Compound  Symmetry  Case  Functional  Result
MgBeSe<sub>2</sub>  No. 156  -  r2SCAN  cell parameter a 3.904 Å; cell length c 6.543 Å; theoretical density 3.677 g/cm3; ⟨d<sub>NN</sub>⟩ 2.321 Å; shortest interatomic distance 2.218 Å
lithium fluorosulfate (LiSO<sub>3</sub>F)  No. 12  Na dopant on a Li site, substitution level 1/8  r2SCAN+rVV10  cell parameter a 8.386 Å; unit cell dimension b 7.630 Å; cell length c 4.671 Å; average bond length at the dopant site (4 nearest neighbors) 2.237 Å; change in average atomic volume 2.251 %
Bi<sub>2</sub>S<sub>3</sub>O<sub>12</sub>  No. 15  As dopant on a Bi site, substitution level 1/4  r2SCAN  cell parameter a 17.30 Å; unit cell dimension b 6.778 Å; cell length c 8.465 Å; change in average atomic volume 0.303 %
Cu<sub>2</sub>CdGeTe<sub>4</sub>  No. 121  Hf dopant on a Cu site, substitution level 1/8  r2SCAN  cell parameter a 6.225 Å; cell length c 12.32 Å; average bond length at the dopant site (4 nearest neighbors) 2.741 Å; change in average atomic volume 4.109 %